First-principles data

MoF₄⁻ formation by electron attachment to gas-phase MoHF₄ with loss of a neutral hydrogen atom by B2GP-PLYP-D3(BJ)//ωB97X-D3(BJ) (remark: not checked against measurements) → thermochemical reaction threshold ΔE(0 K) -0.70 eV
gaseous Si(SiH3)F, name: fluoro(silyl)silicon by ωB97M-V//ωB97X-D3(BJ) → contribution of silicon 3p atomic orbitals to the molecular orbital holding the excess electron in the relaxed anion 85 %, contribution of hydrogen 1s atomic orbitals to the molecular orbital holding the excess electron in the relaxed anion 6 %, contribution of fluorine 2p atomic orbitals to the molecular orbital holding the excess electron in the relaxed anion 5 %, root-mean-square radius of the excess electron's orbital at the optimized anion geometry 2.0 Å
CH₃ adsorbed on the clean α-Al₂O₃(0001) surface, non-dissociative adsorption, θ = 0.73 nm⁻² by RPBE-D3//r2SCAN+rVV10 (remark: not checked against measurements) → electronic adsorption energy ΔE_ads, exothermic negative -0.63 eV
2H-WS₂ (P63/mmc) substitutionally doped with phosphorus to 7.7×10²⁰ cm⁻³ (2.08% of the sulfur sites), bulk layered structure, periodically repeated neutral impurities, r2SCAN+rVV10 lattice of the pure host, spin-orbit coupling not included by r2SCAN on r2SCAN+rVV10 geometries (remark: not checked against measurements) → energy shift of the top of the valence band on doping, with the cores of the host atoms lined up 0.099 eV, spectral weight P_Km(k) of the valence band edge state 95 %, phosphorus character of the valence band edge 3.6 %, CBM energy of the doped crystal relative to the pristine CBM, after alignment at the host cores 0.026 eV, spectral weight retained by the conduction band edge 98 %, P contribution to the conduction band minimum 0.2 %